First-principles data

Task: estimate the transition-state theory on HSE06-D3(BJ)//r2SCAN+rVV10 result for tricarbonyl(1,3-cyclohexadiene)ruthenium adsorbed on a full inhibitor layer of butylphosphonic acid (bound by BuPO3H2 + OH* → PC4H10O3* + H2O; 3.4 per nm²) on amorphous SiO2 with 4.1 OH per nm² (1.45 nm² cell) (remark: not checked against measurements; one patch of a glass that a learned potential made; the slab has a lower form; with estimated vibrations).
Answer: Arrhenius activation energy for molecular desorption (250 °C) 0.53 eV, log10 of the molecular desorption rate constant in s⁻¹ at 150 °C 11.7 and log10 of the molecular desorption rate constant in s⁻¹ at 250 °C 12.9